Calculated properties

ordered Sn0.5Ge0.5O2 in P2/c, chlorine replacing oxygen (next to 1 Ge and 2 Sn), substituted fraction x = 1/16; DFT (PBEsol); ΔE_sub: 4.25 eV
CaPbTi2O6 in P4/mmm; DFT (PBE); lattice parameter a: 3.922 Å; length of lattice vector c: 7.857 Å; ρ_calc: 6.030 g/cm³; nearest-neighbor distance averaged over all atoms: 2.110 Å; average distance d_avg from Ca to the 12 nearest atoms: 2.733 Å
LiLaAg2 in P4/mmm; revPBE; density of states within about 0.4 eV of the Fermi energy: 0.609 states/eV per atom
KLiAu2S2 in Amm2; DFT (PBE); lattice constant b: 5.872 Å; ρ_calc: 5.247 g/cm³; nearest-neighbor distance averaged over all atoms: 2.513 Å; average distance d_avg from Li to the 4 nearest atoms: 2.832 Å